Calculated properties

Ba3Mn3Zn3Se8S [P1, no. 1], intermediate pair by LDA (remark: not the ground state) -> calculated widest gap in the density of states around EF 0.582 eV, calculated occupied-unoccupied gap 0.582 eV